Calculations on Cs8AsPI2 [C2/m, no. 12] with mBEEF (remark: doubtful: it includes the strain energy of another functional's geometry) yield a formation energy referenced to the R-3m phases of Cs4AsI and Cs4PI of 0.177 meV/atom.